Computed values

When CaFeSi2O6 (C2/c) (spins alternating (001) planes) is calculated with HSE06 hybrid DFT, the calculated VBM–CBM gap is 3.7 eV.
When AlGa₂NP₂ (No. 156) is calculated with DFT (PBEsol), the elastic modulus C44 is 44.56 GPa.
When WSSe (Cm) (-1.6% biaxial strain in the (100) plane) is calculated with DFT-LDA (remark: doubtful), the electron band mass is 0.44 m_0.
When Hf3TiO8 (I-42m) (at 16 GPa) is calculated with DFT (PBEsol), the dilatation ΔV/V is -6.502 %.
We ran DFT (PBEsol) on IrCu2Al6 (P2/m) (at 12 GPa) and found that its cell volume per atom is 15 Å^3/atom.
When SnSi2 (I-4m2) (+1.6% biaxial strain in the (110) plane) is calculated with DFT (PBEsol) (remark: without LO-TO splitting), the ω_max(Γ) is 429 cm-1.
We ran r2SCAN meta-GGA on AlInPt (No. 216) ((001)-plane biaxial strain: +3.6%) and found that its calculated VBM–CBM gap is 0.0 eV.
We ran r2SCAN meta-GGA on AlN (Fm-3m) (+1% biaxial strain in the (111) plane) and found that its total energy per atom referenced to zero strain is 3.877 meV per atom and its direction-averaged in-plane stress σip (positive for tension) is 7.427 GPa.
We ran DFT (PBE) on diamond (C) and found that its G_VRH is 523.0 GPa, its E_VRH is 1118 GPa, its elastic modulus C11 is 1055 GPa, its elastic modulus C12 is 120.8 GPa and its elastic modulus C44 is 564.1 GPa. Experiment gives it a shear modulus of 540 GPa (diamond), a Young's modulus of 1000 GPa (diamond, type IIa), a C11 of 1100 GPa (diamond, single crystal, accuracy about 10 per cent, diffuse X-ray scattering), a C12 of 125 GPa (diamond, single crystal, 298 K, adiabatic) and a C44 of 566 GPa (diamond, single crystal, 298 K).
We ran DFT (PBE) on Ag₂Pb₂CTe (No. 187) and found that its D(E) averaged from about 0.2 eV below to about 0.2 eV above EF is 0.272 states/eV per atom.
When MnK₂PI (No. 46) (FM) is calculated with PBEsol+U, the net magnetization is 1.0 μB/atom.
We ran SCAN on HfZrSe4 (Cmmm) and found that its E − E(P4̄m2) is -173.5 meV per atom.
When PtZrS₄ (No. 10) (+3% uniaxial deformation along [010]) is calculated with PBE+D3(BJ), the longest Zr bond length in the first coordination shell is 2.569 Å and the average Poisson strain is -0.964 %.
We ran DFT (PBEsol) on ordered Ta₀.₇₅Nb₀.₂₅C (No. 12) and found that its E_form is -0.7 eV atom⁻¹.
When ordered Ge₀.₅Si₀.₅O₂ (No. 173) is calculated with r2SCAN meta-GGA, the electron band mass is 0.54 m_0.
We ran r2SCAN meta-GGA on FeW (No. 65) ((001)-plane biaxial strain: -3.6%) and found that its net magnetization is 0.0 μB/atom.